First-principles data

1. non-crystalline In-Zn oxide of metal composition In:Zn = 1:3, O atom (bonded to 3 In and 1 Zn; 3.53 Å from the defect) at interstitial H (charge -1; as H on metal; nearest metals In at 1.8 Å, Zn at 2.5 Å, Zn at 2.6 Å, Zn at 2.7 Å and Zn at 3.2 Å): HSE06 on r2SCAN geometries (remark: such values missed their lab check; a learned potential made the glass; usually not the lowest form at this charge) nuclear quadrupole coupling constant C_Q of ¹⁷O -2.76 MHz
2. CaF2 (Fm-3m), La on Ca's site next to interstitial F, in its lowest form at each charge: HSE06 (remark: the supercell may bias an open shell's anisotropy; not checked against measurements) formation energy change ΔE_form at the VBM for defect charge +1 and a -1.5% hydrostatic change in cell volume 134 meV, formation energy change ΔE_form at the VBM for defect charge +1 and a +1.5% hydrostatic change in cell volume -128 meV, formation energy shift for q = +1 at E_F = E_V under -2% in-plane biaxial strain on (001), energetically preferred orientation 316 meV, formation energy shift for q = +1 at E_F = E_V under +2% in-plane biaxial strain on (001), energetically preferred orientation -154 meV, ΔE_form (-1% strain, uniaxial stress ∥ [110], q = +1, E_F at VBM, most stable orientation) 26 meV, ΔE_form (+1% strain, uniaxial stress ∥ [110], q = +1, E_F at VBM, most stable orientation) -34 meV